Crystal; Case; Method; Remark; Ionization energy [eV]
WSeTe; 2D sheet, 2L, θ = 180°, Se-over-hollow registry; HSE06@PBE; doubtful; 4.2